Simulation summary

Mg1 O1 (Fm-3m, No. 225), C substitutional on O (CO), charge -1, spin 1/2, about D3d symmetry, nucleus: Mg with 5 O at 2.10 to 2.17 Å and 1 C at 2.11 Å, 2.11 Å from the atom with the most spin, mean of 6 alike
functional: HSE06
²⁵Mg quadrupolar coupling constant CQ: -11.2 MHz
quadrupole asymmetry parameter: 0.10
Voronoi spin population of the atom: 0.029 electrons
s-projected spin magnetization within the atom's PAW sphere: 0.004 electrons
l = 1 component of the spin population in the atom's PAW sphere: 0.005 electrons
d-orbital spin population in the atom's PAW sphere: 0.003 electrons